Computed values

Task: estimate the r²SCAN+D3(BJ) result for CH4 (methane) in I-43m (at 1 GPa) (remark: doubtful: two programs disagree under rVV10).
Answer: frequency of the lowest Γ-point optical mode (negative values denote imaginary frequencies) 238.8 cm-1

Q: What does DFT (PBEsol) give for SrCd3Al2 in P6/mmm?
A: The frequency of the lowest Γ-point optical mode (negative values denote imaginary frequencies) is 40.26 cm-1.

Task: estimate the r²SCAN+D3(BJ) result for oxammite (C2H10N2O5) (at 8 GPa).
Answer: frequency of the lowest Γ-point optical mode (negative values denote imaginary frequencies) 66.38 cm-1

Task: estimate the MACE-MPA-0 (machine-learned potential) result for Ba3ScSn2O9 in P-3m1.
Answer: frequency of the lowest Γ-point optical mode (negative values denote imaginary frequencies) 80.69 cm-1

Q: What does PET-MAD-S 1.6 (machine-learned potential) give for RbAg3F6 in Cmmm?
A: The frequency of the lowest Γ-point optical mode (negative values denote imaginary frequencies) is -139.5 cm-1.

Q: What does hybrid DFT (HSE06) give for MnCoLi2 in P4/mmm (remark: doubtful)?
A: The frequency of the lowest Γ-point optical mode (negative values denote imaginary frequencies) is 149.0 cm-1.

Task: estimate the DFT (PBEsol) result for Zr6RuCd2 in P-62m.
Answer: frequency of the lowest Γ-point optical mode (negative values denote imaginary frequencies) 61.54 cm-1

Task: estimate the PET-OMat-S (machine-learned potential) result for SrBaZrVO6 in F-43m.
Answer: frequency of the lowest Γ-point optical mode (negative values denote imaginary frequencies) -42.15 cm-1

Task: estimate the PET-OMAD-S (machine-learned potential) result for Sr4Mg4SnSb3 in Pm.
Answer: frequency of the lowest Γ-point optical mode (negative values denote imaginary frequencies) 56.76 cm-1

Q: What does DFT (PBEsol) give for LiZnGe in P63/mmc?
A: The frequency of the lowest Γ-point optical mode (negative values denote imaginary frequencies) is -48.49 cm-1.

Q: What does PET-OMat-S+D3(BJ) (machine-learned potential) give for MgCuInTe3 in Cm?
A: The frequency of the lowest Γ-point optical mode (negative values denote imaginary frequencies) is 36.88 cm-1.

Task: estimate the rVV10 result for Cu2ZrO3 in P21/m.
Answer: frequency of the lowest Γ-point optical mode (negative values denote imaginary frequencies) -79.33 cm-1